Computed values

ωB97X-D3(BJ) predicts that the ligand redistribution CrO2Cl2(g) + BH3(g) → CrH(O)2Cl(g) + BH2Cl(g) (remark: a species has a lower, rearranged form) has a Cr-H bond length in the first product (bond formed by the reaction) of 1.55 angstrom, a Mayer bond order (MBO) of the newly formed Cr–H bond in the first product of 0.83 and a q_Hirshfeld(Cr) in product 1 of 0.69 e.